First-principles data

[r²SCAN+U+rVV10] UVI6 in C2/m, No. 12: Bader volume averaged over U sites = 21.6 Å³, Bader volume averaged over V sites = 13.1 Å³, Bader volume averaged over I sites = 47.7 Å³
[r²SCAN+rVV10] GdPdBi in F-43m, No. 216: Bader volume averaged over Gd sites = 18.7 Å³, Bader volume averaged over Pd sites = 23.2 Å³, Bader volume averaged over Bi sites = 33.1 Å³
[r²SCAN] Ca2Pd4Si3 in Cmce, No. 64: Bader volume averaged over Ca sites = 12.7 Å³, Bader volume averaged over Pd sites = 20.0 Å³, Bader volume averaged over Si sites = 15.7 Å³
[r²SCAN] Nb9O21(AsO4) in C2, No. 5: Bader volume averaged over Nb sites = 9.3 Å³, Bader volume averaged over As sites = 7.3 Å³, Bader volume averaged over O sites = 14.9 Å³
[r²SCAN+rVV10] (NH3)2·H2O in P2_1/c, No. 14: Bader volume averaged over N sites = 18.8 Å³, Bader volume averaged over H sites = 3.2 Å³, Bader volume averaged over O sites = 18.4 Å³
[r²SCAN] Li2Ca2Si2O7 in P6122: Bader volume averaged over Li sites = 3.1 Å³, Bader volume averaged over Ca sites = 12.1 Å³, Bader volume averaged over Si sites = 2.8 Å³, Bader volume averaged over O sites = 16.9 Å³
[r²SCAN+U] BaNi(SO4)2 in C2/m, No. 12: Bader volume averaged over Ba sites = 24.9 Å³, Bader volume averaged over Ni sites = 8.7 Å³, Bader volume averaged over S sites = 3.5 Å³, Bader volume averaged over O sites = 15.1 Å³
[r²SCAN] Sc2Pt2InAl3 in Cm: Bader volume averaged over Sc sites = 11.8 Å³, Bader volume averaged over Pt sites = 33.1 Å³, Bader volume averaged over In sites = 22.9 Å³, Bader volume averaged over Al sites = 10.6 Å³
[r²SCAN] La4RhSi3 in Pmm2: Bader volume averaged over La sites = 25.0 Å³, Bader volume averaged over Rh sites = 26.7 Å³, Bader volume averaged over Si sites = 25.9 Å³
[r²SCAN] La2Ni3ZnP4 in P-4m2, No. 115: Bader volume averaged over La sites = 19.6 Å³, Bader volume averaged over Ni sites = 12.3 Å³, Bader volume averaged over Zn sites = 12.1 Å³, Bader volume averaged over P sites = 18.0 Å³
[r²SCAN+rVV10] ordered GdI0.5Cl2.5 in Pm, No. 6: Bader volume averaged over Gd sites = 16.1 Å³, Bader volume averaged over I sites = 42.2 Å³, Bader volume averaged over Cl sites = 27.0 Å³
[r²SCAN] CeCoSi in P4/nmm, No. 129: Bader volume averaged over Ce sites = 23.2 Å³, Bader volume averaged over Co sites = 13.3 Å³, Bader volume averaged over Si sites = 19.2 Å³
[r²SCAN+rVV10] CsInGa2I8 in R-3, No. 148: Bader volume averaged over Cs sites = 42.3 Å³, Bader volume averaged over In sites = 32.5 Å³, Bader volume averaged over Ga sites = 15.4 Å³, Bader volume averaged over I sites = 51.3 Å³
[r²SCAN+rVV10] CaLa2CBi in P4/mmm, No. 123: Bader volume averaged over Ca sites = 15.1 Å³, Bader volume averaged over La sites = 25.1 Å³, Bader volume averaged over C sites = 20.1 Å³, Bader volume averaged over Bi sites = 50.8 Å³
[r²SCAN+rVV10] LiIn(IO3)4 in P-1: Bader volume averaged over Li sites = 3.2 Å³, Bader volume averaged over In sites = 11.5 Å³, Bader volume averaged over I sites = 16.2 Å³, Bader volume averaged over O sites = 15.5 Å³
[r²SCAN+rVV10] α-TcCl3: Bader volume averaged over Tc sites = 12.6 Å³, Bader volume averaged over Cl sites = 27.4 Å³